Cd2Zn2SSe3 (Pm) was studied in Stillinger-Weber (force field) (remark: without LO-TO splitting), where its highest phonon wavenumber at q = 0 (without LO–TO splitting) equals 417 cm^-1.

Within DFT (PBE), Fe3Co (R-3m) (-0.5% uniaxial strain along [11-20]) is found to have a V/N of 11 Å³ per atom.

Within r2SCAN meta-GGA, InGaAl2Se6 (Cm) (-1.2% biaxial strain in the (001) plane) (remark: doubtful) is found to have a hole conductivity effective mass (directional harmonic mean) of 0.708 m₀.

Within PET-OMat-S (machine-learned potential), Al₂NTe (R3̄m) is found to have a lowest zone-center optical phonon frequency (negative if imaginary) of -180.3 cm^-1.